compound & case & method & remark & result \\
\hline
W cluster of 4 atoms on the hydroxylated α-Al$_2$O$_3$(0001) surface, with 15.3 bridging OH per nm² & lowest-energy geometry found, no chemical reaction with the support & HSE06+D3(BJ)//r2SCAN+rVV10 & the same calculation in r2SCAN+rVV10 missed its lab check; may include a change of the surface itself; the intact adatom is only metastable; rests on an intact structure that is metastable against reacting with the surface & E$_b$ = [n E$_{adatom}$/slab − E$_{cluster}$/slab − (n − 1) E$_{slab}$]/n 2.85 eV \\
(0001) surface of β-Si$_3$N$_4$ covered with OH (6.0 nm⁻²) and NH (6.0 nm⁻²) & reaction O-H* + WF6 → O-WF5* + HF (first ligand exchange), 1.50 nm² supercell & HSE06-D3(BJ)//r2SCAN+rVV10 & r2SCAN+rVV10 missed its lab check on barriers; a lower path may exist; other bonds change too & forward barrier from the adsorbed state 1.16 eV; effective activation barrier E$_{eff}$ (maximum height of any state above any preceding state, desorption included) 1.16 eV \\
alpha-quartz SiO$_2$ & Zr substituting for Si paired with Al substituting for Si, ground-state configuration in each charge state & r2SCAN & the pair may not be bound; not checked against measurements & (0/-1) CTL above the VBM 0.94 eV; ∂(ε(0/-1) − E$_{VBM}$)/∂P 33 meV/GPa; pressure coefficient of the depth of the (0/-1) charge transition level below the conduction band edge 60 meV/GPa \\
H loss from cyclo[CCHCH$_2$CH$_2$CHCHCH$_2$CH]* to the surface, giving cyclo[CCH$_2$CH$_2$CHCCHCH$_2$CH]* + H*, on Pt(111) & - & rev-vdW-DF2 & not checked against measurements & reaction energy with each species adsorbed separately -0.28 eV \\
F diffusion along the coincidence interface of Rh(111) with Si-terminated 3C-SiC(111) & 4:3 surface unit cells, twist angle 30°, in-plane strain in SiC of 0.7% and 0.7% & RPBE & the same calculation in r2SCAN missed its lab check; an idealized interface & sum of migration energy along [-101] and any defect formation energy 2.21 eV; sum of migration energy along [1-21] and any defect formation energy 2.21 eV; activation energy in the easiest direction minus the bulk value -0.11 eV; activation energy of the triple product sδD_gb minus that of bulk diffusion (easiest direction) -2.29 eV \\
step CH$_3$OH* → CH$_3$* + OH* on the (211) surface of iridium precovered with 1.6 (EtCp) per nm² & surface cell area 1.82 nm² & RPBE//rev-vdW-DF2 & not checked against measurements & reaction energy with each species adsorbed separately -1.04 eV \\
zinc oxide ZnO & Ir substituting for Zn, charge 0, spin 3/2, about C3v symmetry, nucleus: Zn with 4 O at 1.96 to 1.98 Å, 3.26 Å from the atom with the most spin, mean of 6 alike & HSE06 & the isotropic part lacks core polarization & isotropic hyperfine coupling constant of ⁶⁷Zn -1.40 MHz; ⁶⁷Zn dipolar hyperfine coupling T (A∥ = a$_{iso}$ + 2T) -0.19 MHz \\
baddeleyite-type HfO$_2$ & Sr substituting for Hf paired with S substituting for O, charge +2, at a 3-fold site of O, C1 symmetry, atom: the defect's S, with 2 O, 4 Hf and 1 Sr as neighbours & RPBE at r2SCAN's lattice & - & highest single-atom vibrational wavenumber with all other atoms frozen 533 cm-1 \\
the reaction Co(tmeda)Cl2* → Co(CH3N(CH3)CH2CHN(CH3)CH3)Cl2* + H* on Si-terminated CoSi2(111) precovered with 8.1 Cl per nm² & 1.49 nm² cell, tmeda: tetramethylethylenediamine & RPBE//rev-vdW-DF2 & the barrier may be far too high, as the path may not begin at the reactant's lowest pose; the surface itself rearranges & E$_{TS}$ − E(gas-phase reactant) 3.20 eV \\
polar orthorhombic ZrO$_2$ (space group 29) with a cation-site Ti fraction of 12.5% & (001) film, 0% biaxial strain, Zr$_{28}$Ti$_4$O$_{64}$ SQS cell, homogeneous polarization switching via the tetragonal phase & LDA & not checked against measurements & polarisation switching barrier 42.4 meV per formula unit; total energy change on polarization reversal with the dopant configuration frozen 2.6 meV per formula unit; ½ΔP on switching, c-axis component 57.5 μC/cm2 \\
reaction AlH2(iPr-amd)* → AlH(iPr-amd)* + H* on Al/Cu-terminated θ-CuAl2(101) & iPr-amd: N,N'-diisopropylacetamidinate & optB88-vdW//rev-vdW-DF2 & the same calculation in rev-vdW-DF2 missed its lab check & forward activation barrier from the adsorbed reactant 0.19 eV; E$_{TS}$ − E(gas-phase reactant) -1.20 eV \\
aluminum nitride AlN & Co substituting for Al, charge -2, spin 1, about C1 symmetry, nucleus: N with 3 Al at 1.81 Å and 1 Co at 2.14 Å, 2.14 Å from the atom with the most spin & r2SCAN on HSE06 geometries & in a test radical the isotropic part was over 25% off the all-electron value & ¹⁴N isotropic hyperfine coupling constant 2.79 MHz; nitrogen-14 anisotropic hyperfine parameter (A∥ − a)/2 0.71 MHz \\